{"compound": "Hf2N2O", "space_group": "C2/m", "system": "C substituting for N (next to 4 Hf and 1 N), 16.7% C", "method": "PBEsol", "calculated E_LUMO − E_HOMO [eV]": 0.000, "calculated max. energy gap near EF [eV]": 0.207}
{"compound": "CuP2O4H4", "space_group": "P21/c", "method": "SCAN0", "calculated E_LUMO − E_HOMO [eV]": 6.083, "largest on-site spin moment [μ_B]": 0.821}
{"compound": "MgLa2VO6", "space_group": "R-3", "system": "neutral O vacancy, 30-atom cell", "method": "HISS", "calculated E_LUMO − E_HOMO [eV]": 0.892, "total magnetic moment per cell [μ_B]": 5, "largest on-site spin moment [μ_B]": 1.590}
{"compound": "Pt4Ti4GeSi3", "space_group": "I-42m, no. 121", "system": "neutral Ti-on-Pt antisite defect (Ti_{Pt}), supercell size: 24 atoms", "method": "HSE06", "calculated E_LUMO − E_HOMO [eV]": 0.051, "total magnetic moment per cell [μ_B]": 4, "largest on-site spin moment [μ_B]": 1.261}
{"compound": "Al2Ru", "space_group": "I4/mmm, no. 139", "system": "Sb dopant on a Ru site (Sb_{Ru}), sublattice concentration 1/9", "method": "PBEsol+SOC", "remark": "doubtful: the moment doesn't fit the electron count, so bands are partly filled on this k-mesh", "calculated E_LUMO − E_HOMO [eV]": 0.000}
{"compound": "GdVO4", "space_group": "I41/amd", "system": "Ag substituting for V, 1 in 6", "method": "HSE06", "calculated E_LUMO − E_HOMO [eV]": 1.485, "total magnetic moment per cell [μ_B]": 44, "largest on-site spin moment [μ_B]": 6.952}
{"compound": "Al2SnO5", "space_group": "Cmcm", "system": "V substituting for Sn, 1 in 6", "method": "r2SCANh", "calculated E_LUMO − E_HOMO [eV]": 2.225, "total magnetic moment per cell [μ_B]": 1, "largest on-site spin moment [μ_B]": 0.844}
{"compound": "In7As5Sb2", "space_group": "Cm", "system": "neutral Sb vacancy (site 1 of 2), 42-atom cell", "method": "HSE06", "calculated E_LUMO − E_HOMO [eV]": 0.000}